Computed values

rhombohedral InGa2AlO6 (space group R3) by DFT (r2SCAN) -> energy of formation -2.29 eV per atom
orthorhombic CsPbI2Br (space group Pmmm), relaxed from Pmmm by PET-OMAD-S (machine-learned potential) -> energy of formation -1.20 eV per atom
trigonal Lu2ScAl9 (space group P-3m1) by PET-MAD-S 1.6 (machine-learned potential) -> energy of formation -0.45 eV per atom
tetragonal strontium zirconate (space group I4/mcm) by SevenNet-0 (machine-learned potential) -> energy of formation -3.26 eV per atom [expt.: SrZrO3 (Pnma): formation enthalpy -1767.3 kJ/mol, or -3.6634 eV/atom (298 K)]
orthorhombic ScTaO4 (scandium tantalate) (space group Cmc2_1) by DFT (PBEsol) (remark: doubtful: it includes the strain energy of another functional's geometry) -> energy of formation -3.15 eV per atom
orthorhombic ordered WSe1.5Te0.5 (space group Imm2), Imm2 configuration, 36% heteroatomic pairs by DFT (LDA) (remark: doubtful: it includes the strain energy of another functional's geometry) -> energy of formation -0.42 eV per atom
hexagonal Sc2AlAs3 (space group P-6m2) by DFT (r2SCAN) (remark: doubtful: it includes the strain energy of another functional's geometry) -> energy of formation -1.01 eV per atom
tetragonal HfNb2N3 (space group P4/mmm) by WC (remark: doubtful: it includes the strain energy of another functional's geometry) -> energy of formation -1.40 eV per atom